| Crystal | Space group | Case | Method | Remark | Energy change of the overall reaction per etched atom [eV] |
|---|---|---|---|---|---|
| chlorinated m-HfO2(-111), Cl areal density 9.2 × 10¹⁴ cm⁻² | - | reaction Hf* + 4 Cl* + 2 CH3OH(g) → Hf vacancy + HfCl2(OCH3)2(g) + 2 HCl(g) at a top Hf atom (originally bonded to 4 O and 3 Cl), 1.31 nm² supercell | RPBE//r2SCAN+rVV10 | r2SCAN+rVV10 missed its lab check on which materials etch; includes the strain of a crowded layer; may include a rearrangement of the surface | -2.14 |
| fluorinated (111) surface of cubic bixbyite In2O3, 3.4 F atoms/nm² | - | reaction In* + 3 F* + Hacac(g) → In vacancy + InF2(acac)(g) + HF(g) at a top In atom (originally bonded to 3 O and 3 F), 1.78 nm² supercell | HSE06-D3(BJ)//r2SCAN+rVV10 | r2SCAN+rVV10 missed its lab check on which materials etch | 5.22 |
| β-ZrF4(-111) slab | - | reaction Zr* + 4 F* + pyridine(g) → Zr vacancy + ZrF4(py)(g) (py = pyridine) at a top Zr atom (originally bonded to 6 F), 1.80 nm² supercell | r2SCAN+rVV10 | not checked against measurements | 1.61 |
| (10-14) surface of FeCl2 | - | reaction Fe* + 2 Cl* + H2(g) → Fe vacancy + FeHCl(g) + HCl(g) at a top Fe atom (originally bonded to 5 Cl), 1.50 nm² supercell | rev-vdW-DF2//r2SCAN+rVV10 | r2SCAN+rVV10 missed its lab check on which materials etch; includes a rearrangement of the surface; its electronic state is in doubt; the vacancy's form may be peculiar to r2SCAN+rVV10 | 3.26 |
| bare MgO(100) surface | - | reaction Mg* + 2 HCl(g) + 2 PMe3(g) → Mg vacancy holding 2 H + MgCl2(PMe3)2(g) at a top Mg atom (originally bonded to 5 O), 1.41 nm² supercell | r2SCAN+rVV10 | not checked against measurements | -1.11 |
| (10-14) surface of NiCl2 | - | reaction Ni* + 2 Cl* + CF3COOH(g) → Ni vacancy + NiCl(CF3COO)(g) + HCl(g) at a top Ni atom (originally bonded to 5 Cl), 1.44 nm² supercell | ωB97M-V//r2SCAN+rVV10 | r2SCAN+rVV10 missed its lab check on which materials etch | 3.69 |
| ZnO(s) | P63mc | etch reaction ZnO(s) + 2 CH3OH(g) → Zn(OCH3)2(g) + H2O(g) | HSE06-D3(BJ)//r2SCAN+rVV10 | only r2SCAN+rVV10 has a lab check's verdict | 2.21 |
| HfF4 in amorphous form | - | reaction Hf* + 4 F* + 2 Si(CH3)3(OCH3)(g) → Hf vacancy + HfF2(OCH3)2(g) + 2 SiF(CH3)3(g) at a top Hf atom (originally bonded to 6 F), 1.39 nm² supercell | rev-vdW-DF2//r2SCAN+rVV10 | r2SCAN+rVV10 missed its lab check on which materials etch; one site of one small amorphous model | 1.97 |